Calculated properties

We ran HSE06 hybrid DFT on Ge_Sb in Zr5RuSb3 [P6_3/mcm] (1 in 12) and found that its average DOS within approximately ±0.4 eV of the Fermi level is 0.517 states/eV per atom.

When CrFe2Ni5 [I4/mmm] is calculated with mBEEF, the average DOS within approximately ±0.4 eV of the Fermi level is 0.829 states/eV per atom, the spin polarization around the Fermi energy is -3.15 % and the largest local spin magnetic moment μ_spin is 2.838 μ_B.